Calculated properties

Compound, Space group, System, experiment, Theory, Remark, Electron affinity [eV]
Pb₂SnS₃ (010), "P2₁/m, no. 11", 8.4 Å film, -, optB86b-vdW, -, 3.46
cadmium metastannate, -, "film with its surfaces parallel to the (0001) planes, about 15 Å thick (on the ordered crystal's own axes), with Sr for the outermost Cd", -, PBE+D3, -, 1.34
Al₃AsSb₂ (010), "Imm2, no. 44", 6.4 Å film, -, HSE06 hybrid DFT, -, 4.80
MoSSe, "Imm2, no. 44", "freestanding sheet, 1 layer", -, PBE+D3(BJ), -, 3.95
lead difluoride (001), "P2₁2₁2₁, no. 19", 16.1 Å film, -, HSEsol, -, 2.14
calcium zirconium oxide (112̄0), "P3m1, no. 156", 5.3 Å film, -, DFT (PBE), -, 1.15
wurtzite gallium(III) nitride (112̄0), "P6₃mc, no. 186", 8.0 Å film, "GaN (wurtzite, P63mc): electron affinity = 4.1 eV (298 K)", DFT (PBEsol), -, 4.17
Al₂B₃P₅ (010), "Cm, no. 8", 6.8 Å film, -, DFT (PBEsol), -, 4.80
LiBiBr₄, "C2/m, no. 12", "freestanding sheet, 1 layer", -, PBEsol+D3(BJ), -, 4.55
Al2PAs, R3m, "(11-20) surface, 13.8 Å film", -, revPBE, -, 4.48
Li₂BiNbO₆ (112̄0), "R3̄, no. 148", 5.3 Å film, -, BLYP, -, 5.46
SiGe (100), "Pmma, no. 51", "9.9 Å film, hydrogen-capped", -, HSE06@PBE, -, 3.19
strontium nitride fluoride, -, "film with its surfaces parallel to the (112̄0) planes, about 8 Å thick ({110} on the underlying cubic axes), with Cl for the outermost F", -, PBE+D3(BJ), -, 1.61
CuPt-ordered In2PAs, R3m, "(11-20) surface, 4.3 Å film", -, DFT (PBE), -, 3.56
Li3As, Fm-3m, "(110) surface, 15.2 Å film", -, DFT (PBE), -, 2.82
cubic diamond (carbon), -, "(110) face, 7.5 Å film, hydrogen-capped", -, DFT (PBEsol), -, 1.01
InGa₄As₅ (100), "Imm2, no. 44", 8.3 Å film, -, HSEsol, -, 3.77
cubic aluminium antimonide (110), -, 13.1 Å film, "electron affinity = 3.65 eV (single crystal, (110) face, photoelectric threshold minus gap)", HSE06 hybrid DFT, "doubtful: the step to a band edge, which was taken from another method's bands, may not hold here", 4.01
BaCaBi₂S₄F₂, -, freestanding sheet, -, HSE06@PBE, -, 4.25
cubic strontium dichloride (111), -, 4.0 Å film, -, r²SCAN+rVV10+SOC, -, 1.81
AlTaO4, C2/c, "(010) surface, 15.0 Å film", -, HSE06@PBE, -, 3.18
In₂GaAs₂Sb (100), "Imm2, no. 44", 6.5 Å film, -, HSE03, -, 4.37
sinoite (disilicon dinitride oxide), -, "(110) face, 9.4 Å film", -, PBE+D4, -, 3.04
wurtzite HgS, P63mc, "(10-10) surface, 10.8 Å film", -, DFT (PBEsol), -, 5.08